DFT results

* ZrPtCu (space group I4mm, no. 107): r2SCAN meta-GGA unscreened plasma energy of free electrons 4.35 eV, least unscreened plasma energy over polarisations 4.11 eV, lowest plasmon 12.60 eV, interband onset 0.72 eV, sunlight absorbed by an opaque piece 53 %, daylight through a 10 nm film 27 %
* ordered Cs₀.₅Rb₀.₅Se (space group P-62m, no. 189): r2SCAN+rVV10 mean electron mass 0.49 m_e
* NaTl2CaCl5 (space group Cmc21): r2SCAN+rVV10 nearest neighbours (Na–Cl) 2.60 Å, nearest neighbours (Ca–Cl) 2.72 Å, nearest neighbours (Tl–Cl) 3.07 Å
* C12H12IN3O (space group P-1): r2SCAN+rVV10 shifted to the HSE06 gap onset of direct absorption at 1 per μm 4.05 eV, calculated onset above band gap 0.35 eV, onset of direct absorption at 10 per μm 4.11 eV, direct absorption at 589 nm 0.00 per μm, efficiency of an ideal solar cell 0.5 μm thick by direct absorption 0.0 %
* Y3Co7B2 (space group P63/mmc): r2SCAN meta-GGA volume 13.2 Å³/atom
* KPaUO₆ (space group Imma, no. 74): r2SCAN meta-GGA electron mass (along b) 9.6 m_e
* Nb₂Se₃ (space group P3m1, no. 156): r2SCAN+rVV10 mean interband ε2 from 800 to 2500 nm 15
* MnRh₂IrS₈ (space group P2/m, no. 10): HSE06 hybrid DFT sizes of the largest moments within atomic spheres (Mn) 1.45 μB, sizes of the largest moments within atomic spheres (Rh) 0.16 μB, sizes of the largest moments within atomic spheres (S) 0.15 μB
* Ga4Bi (space group Imma): r2SCAN meta-GGA field gradient Vzz (Bi) -10.9 ×10²¹ V/m², field gradient's asymmetry (Bi) 0.48, quadrupole coupling size (Bi) 111 MHz, highest NQR line (Bi) 18.2 MHz
* sarcopside-type magnesium phosphate: r2SCAN meta-GGA elastic constant (C46) -13.7 GPa
* NdCoSb₂ (space group P4/nmm, no. 129): r2SCAN meta-GGA nearest neighbours (Co–Sb) 2.55 Å, nearest neighbours (Sb–Sb) 3.10 Å, nearest neighbours (Nd–Co) 3.22 Å
* Li2AgIBr2 (space group Cmc21): r2SCAN+rVV10 nearest neighbours (Li–Br) 2.50 Å, nearest neighbours (Ag–Br) 2.72 Å, nearest neighbours (Li–I) 2.75 Å
* Mg₆Pd₂Cu (space group P-3m1, no. 164): r2SCAN meta-GGA resistivity times mean free path along worst axis 11.4 ×10⁻¹⁶ Ω m²
* Cu₃Rh₃Se₈ (space group R-3m, no. 166): r2SCAN meta-GGA field gradient Vzz (Rh) -3.25 ×10²¹ V/m², field gradient's asymmetry (Rh) 0.06
* CuInZrS3 (space group P21/m): r2SCAN meta-GGA electron mass (along b) 0.53 m_e, electron mass (at 4° from the normal to the bc plane) 0.83 m_e, electron mass (at 4° from c) 2.3 m_e
* SrPdZn2 (space group Cmcm): r2SCAN meta-GGA width of hyperbolic range 0.00 eV, mean interband ε2 from 800 to 2500 nm 38
* V4FeGaC2 (space group P-6m2): r2SCAN meta-GGA interband ε2 (3 eV) 17, interband ε2 (5 eV) 12
* Y₂Mg₃In₃ (space group Pmmm, no. 47): r2SCAN meta-GGA unscreened plasma energy of free electrons 4.40 eV, least unscreened plasma energy over polarisations 4.30 eV, lowest plasmon 12.14 eV, plasmonic quality −ε1/ε2 at 633 nm 0.12, sunlight absorbed by an opaque piece 39 %, daylight through a 10 nm film 20 %
* Cd₄CrPaO₈ (space group R3m, no. 160): r2SCAN+U mean Bader basin volume (Cd) 15.0 Å³, mean Bader basin volume (Cr) 8.2 Å³, mean Bader basin volume (Pa) 19.4 Å³, mean Bader basin volume (O) 13.6 Å³
* NaYCoCl₆ (space group P-31c, no. 163): r2SCAN+U+rVV10 hole mass (in the ab plane) 14 m_e, hole mass (along c) 35 m_e
* Ba6Sn2N (space group P21/c): r2SCAN meta-GGA electrons per atom (filled shells, N 2p) 4.7, band centre from the valence band top (filled shells, N 2p) -2.17 eV
* LiBa₂B₅O₁₀ (space group P2₁/m, no. 11): r2SCAN meta-GGA gap slope with pressure 29.3 meV/GPa, calculated gap slope with log volume -2.20 eV, calculated least direct gap slope with log volume -2.25 eV, hydrostatic bulk modulus 75.1 GPa
* Mg₁₆Al₁₂Ge (space group Cm, no. 8): r2SCAN meta-GGA mean Bader charge (Mg) 1.39 e, mean Bader charge (Al) -1.67 e, mean Bader charge (Ge) -2.16 e
* BaSrMgSn (space group F-43m, no. 216): r2SCAN meta-GGA unscreened plasma energy of free electrons 2.10 eV, lowest plasmon 9.97 eV, sunlight absorbed by an opaque piece 44 %, daylight through a 10 nm film 22 %, mean interband ε2 from 800 to 2500 nm 23